transition-state theory on r2SCAN+rVV10 gives the reaction Si-O + NH3 → Si-NH2 + H-O of one molecule with one Si-O bond in amorphous Zn2SiO4 (at one 1.63 Å bond picked as typical, with the attacked Si bonded to 4 O, and the leaving O to 1 Si and 2 Zn at angles of 124° and 129° to the bond) (remark: not checked against measurements; a learned potential made the glass; other bonds change too; the search is unsure in glasses with a metal; includes the molecule's move from another atom, where it may react more easily; the attacked bond doesn't fully break; no tunnelling or back reaction) a log₁₀ of the elementary-step rate constant in s⁻¹ once the molecule has reached the bond, at 400 °C of 1.1 and a log₁₀ of the elementary-step rate constant in s⁻¹ once the molecule has reached the bond, at 900 °C of 6.1.
r2SCAN ΔSCF on r2SCAN+rVV10 geometries gives a C atom (in C11H19O2; bonded to H and 2 C) of reacted 2,2,6,6-tetramethyl-3,5-heptanedione (enol) (split into C11H19O2 (on Cu) and H (on O)) on clean (111)-oriented Cu2O surface (0.81 nm⁻² coverage) (remark: not checked against measurements; another termination may be more stable; the surface is metastable, as it has a lower form; includes a rearrangement of the slab; other products may be lower) an initial-state part of the C 1s shift (relative to C bonded to H and 2 C in gaseous Hthd) of 1.01 eV.
HSE06 on r2SCAN geometries gives Ti dopant on the Si lattice site at the Shockley partial with 90° between its line and Burgers vector in Si (Fd-3m, no. 227) (Burgers vector 1/6⟨112⟩, line along ⟨110⟩, glide plane (111), core structure: glide set, with the single-period reconstruction, one defect per 15.4 Å of line) (remark: the same calculation in r2SCAN missed its lab check; the clean core has a lower form, which was corrected for) a dislocation binding energy for a Fermi level 0.1 eV above the valence band maximum, positive if attractive of 1.46 eV and a dislocation binding energy for a Fermi level 0.98 eV above the valence band maximum, positive if attractive of 1.48 eV.
r2SCAN+rVV10 predicts that polar orthorhombic (Pca21) Hf0.5Zr0.5O2 with Al on 6.25% of the cation sites and compensating vacancies on 1.56% of the O sites ((001) film at +1% biaxial strain, one quasi-random Hf15Zr15Al2O63 cell, uniform polarization reversal through the tetragonal structure) (remark: the tetragonal structure is distorted) has a mean displacement of the anion sublattice relative to the cation sublattice of 0.439 Å and an effective charge of an anion over its travel of -1.92 e.
HSE06 on r2SCAN+rVV10 geometries predicts that an α-In2Se3-type monolayer of Ga2SeTe2 (Te-Ga-Se-Ga-Te from the bottom) (relaxed from polar initial positions, fourfold metal on the lower side, sixfold on the upper) (remark: not checked against measurements; the polar form has no barrier to reversal; another form is lower than the polar one) has a valence band maximum at the Γ point with respect to the top-surface vacuum level of -5.855 eV and a vacuum-aligned CBM at M (top-side vacuum reference) of -4.622 eV.
HSE06 hybrid DFT predicts that the H-decorated V_Ga near the SiO2/polar-face GaN interface (interface 1 (SiO2 on Ga-polar GaN(0001)), 3.3 Å into the GaN) (remark: one site in one model; shallow levels aren't counted; the defect moves or rebonds away from this site) has a stable charge state q at EF = EV (GaN) of 4 e and a q (EF at GaN CBM) of -2 e.
HSE06 hybrid DFT predicts that a Bi atom occupying an In lattice site in zinc-blende InSb (F-43m, no. 216) (each chemical potential set to the energy per atom of the pure element) (remark: an unsure finite-size correction; a lower state may be missing; not checked against measurements) has a formation energy with the Fermi level at midgap of 1.37 eV, an energetically most favorable charge state, Fermi level halfway between VBM and CBM of 1 e and a defect formation energy at the valence band maximum (q = +1) of 1.19 eV.
HSE06 hybrid DFT predicts that an O vacancy filled by one H in amorphous In-Ga-Mg oxide, In:Ga:Mg atomic ratio 1:1:1 (averaged across sites, EF at the CBM, relative to half the O2 and half the H2 energies) (remark: a learned potential made the glass; not checked against measurements; some of its traps are shallow in r2SCAN, and may ionise in a larger cell) has a formation energy in charge state -1 of 4.19 eV.
PW6B95-D3(BJ)//ωB97X-D3(BJ) gives the abstraction SnCl2(g) + SiCl3(g) → SnCl(g) + SiCl4(g) an enthalpy change from reactants to products at 298 K of -47.4 kJ/mol.
r2SCAN ΔSCF predicts that an In atom (with a share of the trapped electrons; neighbours O at 2.16, 2.23 and 2.29 Å; nearest metal Zn at 2.89 Å; 2.73 Å from the defect) at interstitial H (charge -1; as a hydroxyl; nearest metals Zn at 2.5 Å, Zn at 2.6 Å, Ga at 2.7 Å, In at 2.7 Å and In at 2.8 Å) in amorphous InGaZnO_x (In/Ga/Zn molar ratio 5/1/6) (remark: not checked against measurements; a learned potential made the glass; it may ionize in a larger cell; metals trap two of the electrons, and in HSE06 such forms are almost never as stable as charge +1; includes a lasting rearrangement of the glass; without the cell's charged background, about 0.2 eV higher per unit of positive charge) has an In 3d binding energy relative to the average for indium in the defect-free film of -0.24 eV.
r2SCAN meta-GGA gives Cl migration by the vacancy mechanism in rutile GeO2 (P42/mnm) (path: the lowest for long-range travel, on O's site, paired with a vacancy of O, charge +3) (remark: the pair may not be bound; not checked against measurements) a diffusion barrier of 1.84 eV.
HSE06 on r2SCAN+rVV10 geometries gives a Pbcn ZrO2 (010) slab in vacuum (6 cation layers) (bare slab, Miller indices for a 5.0 × 5.6 × 5.2 Å cell) (remark: not checked against measurements; the Pbcn crystal isn't quite a minimum; it may have no barrier to the lower form; only metastable; the k-mesh can miss a band edge) a bulk-referenced electron affinity (average of the two surfaces) of -0.43 eV.
HISS predicts that interstitial H near the interface of SiO2 on Si0.75Ge0.25(110) strained to Si (0.4 Å into the amorphous SiO2 from interface 1, bonded to 1 Si at charge +1, bonded to 1 Si at charge -1, Fermi level at the VBM of Si0.75Ge0.25, against H2 molecules) (remark: one site in one model; not checked against measurements) has a defect formation energy in charge state +1 of 0.33 eV and a defect formation energy in charge state 0 of 1.63 eV.
rev-vdW-DF2 with HSE06 band edges predicts that a B atom occupying an Al lattice site in AlInP2 (P-4m2, no. 115) (each chemical potential set to the energy per atom of the pure element) (remark: not checked against measurements) has a formation energy with the Fermi level at midgap of 1.95 eV and an energetically most favorable charge state, Fermi level halfway between VBM and CBM of 0.00 e.
PBEsol ΔSCF on r2SCAN+rVV10 geometries gives a surface In atom (bonded to 4 O, and to 2 F of the adsorbate; 1.7 Å below the adsorbate-free surface's top heavy atom) beside reacted MoF6 (split into F5MoO (with O from the slab, on In) and F (on In)) on In2O3(111) (bixbyite, hydroxylated, bridging OH: 3.4 nm⁻²) (0.56 nm⁻² coverage) (remark: its lab check passed, but had no case like this; other products may be lower) an In 3d5/2 relative binding energy (substrate line set to zero) of 0.63 eV.
optB86b-vdW on r2SCAN geometries predicts that W migration by the vacancy mechanism in NiSi2 (Fm-3m) (on Ni's site, paired with a vacancy of Ni, rich limits set by the pure elements or spontaneous vacancies, ignoring other compounds) (remark: the same calculation in r2SCAN missed its lab check; diffusion in real samples may be far faster) has an Ea for diffusion, equilibrium cv, Ni-rich of 5.14 eV and an Ea for diffusion, equilibrium cv, Si-rich of 4.16 eV.
r2SCAN+rVV10 predicts that GaN(10-10):NH2,H (one NH2 per top Ga, one H per top N) + 2.0 HCl nm⁻² (lateral cell area of 0.99 nm²) has a mean Bader charge (added Cl held by hydrogen bonds alone) of -0.78 e.
r2SCAN on HSE06 geometries gives a Mg atom occupying a Si lattice site in 3C-SiC (3C polytype, charge +1, spin 3/2, about Td symmetry, nucleus: Si with 4 C at 1.86 to 1.89 Å, 1.86 Å from the atom with the most spin, mean of 12 alike) (remark: the isotropic part lacks core polarization) a ²⁹Si isotropic hf coupling (Axx + Ayy + Azz)/3 of 7.91 MHz and an axial component b of the ²⁹Si hyperfine tensor (A∥ = a + 2b) of -0.42 MHz.
r2SCAN with HSE06 band edges gives a Re atom occupying a Zn lattice site in zinc-blende ZnS a ZPL for capture of a valence-band hole (initial charge state 0) of 2.32 eV, a relaxation energy for hole capture in charge state 0 of 0.36 eV, an average phonon energy for hole capture in charge state 0 of 31 meV, a lower bound on the HR factor for hole capture at charge 0 of 11.8, a classical activation barrier to radiationless hole capture at a centre of charge 0 of 2.65 eV and a FWHM at 300 K of the luminescence from hole capture by a centre of charge 0 of 0.34 eV.
harmonic transition-state theory on RPBE//rev-vdW-DF2 gives the reaction Ru(EtCp)(dmpd)* + O* → Ru(CH3C(CH)CHC(CH2)CH3)(EtCp)* + OH* on Ru(10-15) precovered with 5.9 O per nm² (1.69 nm² cell, dmpd: 2,4-dimethylpentadienyl) (remark: the layer rearranges into a higher form than its reference, and a lower one may exist; the barrier may be far too high, as the path may not begin at the reactant's lowest pose; the search may have missed a lower arrangement of the layer; may be too fast, as any rise to the separated fragments isn't counted) a base-10 logarithm of the per-site forward rate constant in s⁻¹ at 200 °C and unit coverages of -14.8, a base-10 logarithm of the per-site forward rate constant in s⁻¹ at 300 °C and unit coverages of -10.0 and a base-10 logarithm of the per-site forward rate constant in s⁻¹ at 400 °C and unit coverages of -6.6.
HSE06 hybrid DFT gives Lu on Hf's site next to S on O's site in monoclinic HfO2 (P21/c) (charge 0, spin 1/2, on the O site with 3 Hf at a mean 2.08 Å, about C1 symmetry, nucleus: S with 2 O at 2.35 to 2.57 Å, 3 Hf at 2.44 to 2.76 Å and 1 Lu at 2.89 Å, part of the defect and with the most spin) (remark: this charge is never the stable one; the isotropic part lacks core polarization) a ³³S A-tensor eigenvalue with the smallest absolute value of -30.7 MHz, a ³³S principal hyperfine coupling constant of intermediate magnitude of -31.2 MHz and a ³³S principal hyperfine coupling constant of largest magnitude of 149 MHz.
r2SCAN-D4/SMD//B3LYP-D4 gives aqueous-phase Si–H scission by OH⁻ in the SiH(SiH3)(OH)-H cluster model of Si (3 additional explicit water molecules, 1 M etchant, associative mechanism) (remark: this method missed its lab check; in ωB97M-V/SMD it lies below a neighboring minimum, so is no barrier from that side) a relative Gibbs energy of the third transition state (hydrogen transfer, 25 °C, separated reactants = 0) of -4.3 kJ/mol.
HSE06 hybrid DFT predicts that a N-site vacancy adjacent to an Y atom occupying an Al lattice site in w-AlN (charge -2, spin 1/2, about Cs symmetry, nucleus: N with 4 Al at 1.88 to 1.90 Å, 6.43 Å from the atom with the most spin, mean of 2 alike) has a net p-electron spin within the atom's projector augmented-wave sphere of 0.002 electrons.
r2SCAN+rVV10//rev-vdW-DF2 gives SiH3SiH2 on acac-precovered Rh(211) (1.7 acac/nm²) (1.78 nm² cell, acac: acetylacetonate) (remark: the same calculation in rev-vdW-DF2 missed its lab check on clean surfaces; an adsorbed state may be short-lived; the clean surface was searched harder than the layer; the slab's lower magnetic state isn't used; the clean surface's cell may differ in width) a change in adsorption energy relative to the clean surface (positive = weaker binding) of 1.09 eV.
r2SCAN meta-GGA predicts that a Ga atom (with a share of the trapped electrons; neighbours O at 1.84, 1.92 and 1.95 Å; nearest metal Ga at 2.47 Å; 1.65 Å from the defect) at an O vacancy with one H 2.8 Å away (charge -1; as H on metal; the missing O was bonded to 3 Ga; the metals nearest to the vacant site are Ga at 1.5 Å, Ga at 1.6 Å, Ga at 2.3 Å, Ga at 2.9 Å and Ga at 3.1 Å) in amorphous gallium zinc oxide with an atomic Ga:Zn ratio of 5:1 (remark: a learned potential made the glass; metals trap two of the electrons) has a gain ΔNs in sphere-integrated s-state occupation, referenced to the same atom in the defect-free system of 0.10.
r2SCAN meta-GGA gives polar orthorhombic (Pca21) HfO2 with Gd on 6.25% of the cation sites and compensating vacancies on 1.56% of the O sites ((111) film at +1% biaxial strain, one quasi-random Hf30Gd2O63 cell, uniform polarization reversal with the polar and spacer layers swapping roles) (remark: not checked against measurements) an energy difference between the reversed and initial states at fixed dopant positions of 14.6 meV per formula unit and a Ps along c (ΔP/2) of 43.7 μC/cm2.
ωB97M-V//r2SCAN+rVV10 predicts that the reaction Hf(HCOO)* + 3 F* → Hf vacancy + HfF3(HCOO)(g) at a top Hf atom (originally bonded to 6 F) on amorphous HfOF2 (1.39 nm² cell) (remark: not checked against measurements; one site of one small amorphous model) has an energy to desorb the etch product of 3.61 eV.
DD-PBE0 on HSE06 geometries predicts that Hg on a lattice site in diamond-cubic Ge (at the measured lattice, charge -1, spin 1/2, about Cs symmetry, nucleus: Ge with 3 Ge at 2.42 to 2.43 Å and 1 Hg at 2.50 Å, 4.13 Å from the atom with the most spin) (remark: probably depends on the cell's size; sensitive to the k-mesh) has a Voronoi atomic spin population ρ of 0.005 electrons.
r2SCAN+rVV10 predicts that polar orthorhombic (Pca21) Hf0.5Zr0.5O2 with Tm on 6.25% of the cation sites and compensating vacancies on 1.56% of the O sites (stress-free, one quasi-random Hf15Zr15Tm2O63 cell) has a mean Born effective charge on Tm atoms of 3.90 e, a mean Born effective charge on Hf atoms of 5.21 e, a mean Born effective charge on Zr atoms of 5.29 e and a mean Born effective charge on O atoms of -2.63 e.
r2SCAN meta-GGA gives an O atom (bonded to 1 Ga and 2 Zn; 2.51 Å from the defect) at an O vacancy holding two H (charge 0; as two H on metals; the missing O was bonded to 2 Ga and 1 Zn; nearest metals Ga at 1.7 Å, Ga at 2.0 Å, Zn at 2.4 Å, Zn at 3.0 Å and Zn at 3.3 Å) in amorphous gallium zinc oxide with an atomic Ga:Zn ratio of 1:1 (remark: such values missed their lab check; a learned potential made the glass) an oxygen-17 quadrupolar coupling C_Q of 4.99 MHz and a quadrupolar asymmetry parameter ηQ of 0.30.
DFT-LDA gives anion-substituted WZ ZnO ([S] = 8.33% of anions) (no external stress, supercell composition Zn48O44S4, one polar domain) (remark: not checked against measurements) an elastic constant C11 of 208 GPa, an elastic constant C12 of 127 GPa, an elastic constant C13 of 115 GPa, an elastic constant C33 of 231 GPa and an elastic constant C44 of 37 GPa.
r2SCAN meta-GGA gives Os on Al's site in RhAl (Pm-3m) (rich limits set by the pure elements or spontaneous vacancies, ignoring other compounds) (remark: not checked against measurements) a dissolution energy of Os from bulk Os (Rh-rich) of 2.46 eV and a dissolution energy of Os from bulk Os (Al-rich) of 4.25 eV.